DFT results

Zn4SeS3 in P-43m, carbon interstitial (C(i)), atomically ordered alloy by r²SCAN -> nearest-neighbour C–S distance, charge state +2 1.53 Å, nearest-neighbour C–S distance, charge state +1 1.60 Å, nearest-neighbour C–S distance, charge state -1 1.73 Å